## MgYSc2O [#123], neutral Mg-on-Y antisite defect, 30-site supercell
HSE06 results
DOS near E_F (about ±0.4 eV): 0.535 states/eV per atom

## Ta13W3 [#38], neutral vacancy on the Ta sublattice (site 3 of 7), 32-site supercell
N12 results
DOS near E_F (about ±0.4 eV): 1.107 states/eV per atom

## TaW2MoS8 [#1], neutral vacancy on the S sublattice (site 6 of 8), 24-site supercell
optB88-vdW results
remark: doubtful: the average over energy may be far from the value at the Fermi level itself, and can even change the other way
DOS near E_F (about ±0.4 eV): 0.165 states/eV per atom

## LaNi3Zn2 [#191]
HSE12s results
DOS near E_F (about ±0.4 eV): 0.372 states/eV per atom

## orthorhombic SrCuO2, Co substituting for Cu, 1-in-8 replacement
HSE06 results
remark: doubtful
DOS near E_F (about ±0.4 eV): 0.053 states/eV per atom
spin polarization ratio near the Fermi energy: -2.07 %
total magnetization of the cell: 2 Bohr magnetons

## CaYIr4 [F-43m]
r2SCAN results
DOS near E_F (about ±0.4 eV): 0.749 states/eV per atom

## Ag9Cu3Sn4 [#6], neutral H interstitial, 32-site supercell
HSE06 results
remark: doubtful: the k-mesh, or the interpolation on it, may be too coarse
DOS near E_F (about ±0.4 eV): 0.238 states/eV per atom

## Zr3In [I4/mmm]
r2SCAN+D3(BJ)-ATM results
DOS near E_F (about ±0.4 eV): 0.881 states/eV per atom

## W2Mo7Pt3 [#6], neutral Pt-on-Mo antisite defect (site 1 of 4), 24-site supercell
r2SCAN results
DOS near E_F (about ±0.4 eV): 0.712 states/eV per atom

## La10Ge3As3 [P-62m], Pb substituting for Ge, 1 in 6
r2SCAN results
DOS near E_F (about ±0.4 eV): 0.914 states/eV per atom

## MgZrPd2 [#123]
r2SCAN results
DOS near E_F (about ±0.4 eV): 0.681 states/eV per atom

## Ta2W2Ir [#139]
r2SCAN+rVV10+SOC results
DOS near E_F (about ±0.4 eV): 0.698 states/eV per atom

## NbCo4Cu [#216]
r2SCAN results
DOS near E_F (about ±0.4 eV): 0.967 states/eV per atom
spin polarization ratio near the Fermi energy: -48.59 %
maximum spin magnetic moment on a single atom: 1.683 Bohr magnetons

## HfTaCN [#156], Si substituting for C, 1-in-9 replacement
r2SCAN results
DOS near E_F (about ±0.4 eV): 0.206 states/eV per atom

## ordered Ta0.25Nb0.75Mo [#47]
r2SCAN+SOC results
DOS near E_F (about ±0.4 eV): 0.690 states/eV per atom

## Zr6Al2P [#189]
N12 results
DOS near E_F (about ±0.4 eV): 0.991 states/eV per atom

## ordered Hf2.5Ti0.5CN2 [#12]
PBEsol results
DOS near E_F (about ±0.4 eV): 0.277 states/eV per atom

## Mg5AuZn2 [#69]
MS-PBEl results
DOS near E_F (about ±0.4 eV): 0.309 states/eV per atom

## Cu4Sn3Bi [Pmm2], Cd substituting for Bi, 1 in 4
PBEsol results
DOS near E_F (about ±0.4 eV): 0.335 states/eV per atom

## La6ZnGa5 [#71]
HSEsol results
DOS near E_F (about ±0.4 eV): 0.538 states/eV per atom

## CrAg3Se4 [#215], Zn substituting for Ag, 1-in-12 replacement
PBEsol results
DOS near E_F (about ±0.4 eV): 0.392 states/eV per atom
spin polarization ratio near the Fermi energy: 62.91 %
total magnetization of the cell: 5.066 Bohr magnetons
maximum spin magnetic moment on a single atom: 1.739 Bohr magnetons

## Sr2AgCu3P4 [#115], neutral vacancy on the Cu sublattice (4-fold site), 30-site supercell
r2SCAN+SOC results
DOS near E_F (about ±0.4 eV): 0.378 states/eV per atom

## Mg2RuCoSb2 [#15], Al substituting for Co, 1-in-4 replacement
BEEF-vdW results
DOS near E_F (about ±0.4 eV): 0.537 states/eV per atom
spin polarization ratio near the Fermi energy: -1.81 %
total magnetization of the cell: 1.654 Bohr magnetons
maximum spin magnetic moment on a single atom: 0.787 Bohr magnetons

## VAsTe [Immm]
r2SCAN results
DOS near E_F (about ±0.4 eV): 0.474 states/eV per atom
spin polarization ratio near the Fermi energy: 42.63 %
maximum spin magnetic moment on a single atom: 1.237 Bohr magnetons

## CaZn [#166], Ni substituting for Zn, 1-in-14 replacement
HSE06 results
DOS near E_F (about ±0.4 eV): 0.629 states/eV per atom

## HfTaN [#129], Zr substituting for Ta, 1-in-8 replacement
r2SCAN results
DOS near E_F (about ±0.4 eV): 0.436 states/eV per atom

## VPt12Zn3 [#123], Ni substituting for Pt (site 2 of 5), 4.17% Ni doping
WC results
DOS near E_F (about ±0.4 eV): 0.823 states/eV per atom

## PtPdF5 [#15], Ni substituting for Pt, 1-in-4 replacement
r2SCAN results
DOS near E_F (about ±0.4 eV): 0.205 states/eV per atom
spin polarization ratio near the Fermi energy: 2.29 %
total magnetization of the cell: 2 Bohr magnetons
maximum spin magnetic moment on a single atom: 1.700 Bohr magnetons

## LaAu5 [P6/mmm]
LDA results
DOS near E_F (about ±0.4 eV): 0.534 states/eV per atom

## CoPdSb2 [#164], neutral O interstitial, 36-site supercell
PBEsol results
DOS near E_F (about ±0.4 eV): 0.580 states/eV per atom

## V6GeSb [#200], neutral N interstitial, 32-site supercell
v2-sregTM results
DOS near E_F (about ±0.4 eV): 0.894 states/eV per atom

## Ni4Pd3Al [#69]
PBEsol results
remark: doubtful
DOS near E_F (about ±0.4 eV): 1.204 states/eV per atom